DFT results

compound; symmetry; system; method; result
orthorhombic Ac2 Bi1 O2; Cmce, #64; (310) facet; r²SCAN; surface energy σ 0.78 J/m²
orthorhombic Ca1 N2 Ti1; Cmc2_1, #36; (150) facet; r²SCAN; surface energy σ 1.26 J/m²
rhombohedral B4 Hf2 N4 Zr5; R-3m, #166; (0001) facet; r²SCAN; surface energy σ 2.61 J/m²
ThPt12; R-3m; -; r²SCAN; net magnetic moment μ 0.00 μ_B/atom
rocksalt magnesium selenide; -; carriers: both; HSE; "minimum direct CB1–CB2 splitting near the CBM (HSE06, up to 5 eV) 2.10 eV; hole mass mh along the lowest-mass direction with the HSE06 hybrid functional 0.90 m₀; largest principal hole effective mass (HSE06) 0.90 m₀; assured hole DOS mass mdh calculated with the HSE06 hybrid functional 1.48 m₀; valence band complexity factor Nv*K* from HSE06 2.1; assured valence-band Fermi surface complexity factor Nv*K* from HSE06 2.1"
KLi2Ba2H5Cl2; I4/mmm; -; r²SCAN; net magnetic moment μ 0.00 μ_B/atom
full-Heusler Co2ZrSn; -; H_i defect; r²SCAN; "H binding energy (one added atom) -0.30 eV; relaxation volume of one H interstitial 4.2 Å3; Δμ_tot of the cell upon incorporation of a single H atom 1 μB; loss of net moment upon insertion of a single hydrogen atom -1.00 μB"
monoclinic Mo6 N2 Ni1 Zn3; P2_1, #4; -; r²SCAN; "shear elastic modulus 123 GPa; E 317 GPa"
SiAs2O5; Cmc21; -; HSEsol; computed energy band gap 5.18 eV
tetragonal Ac1 Ba4 In2 O10 Pb1; P4/mmm, #123; -; GGA-PBEsol; heat of formation -2.25 eV per atom
tetragonal Al1 Ga4 N5; I-4m2, #119; -; r2SCAN+rVV10; heat of formation -0.90 eV per atom
spinel GaV2O4; Fd-3m; -; GGA-PBEsol; net magnetic moment μ 0.00 μ_B/atom
rhombohedral Al7 C16 Hf4 Sc9; R3m, #160; -; r²SCAN; incompressibility 174 GPa
orthorhombic As2 Mg4 O1; Pnma, #62; -; r2SCAN+rVV10; net magnetic moment μ 0.00 μ_B/atom
trigonal Ba2 I2 Na1 P1; P-3m1, #164; -; r2SCAN+rVV10; atomic volume 37.7 Å^3/atom
Li2Ga2TiGeO8; P2221; -; HSE; computed energy band gap 4.79 eV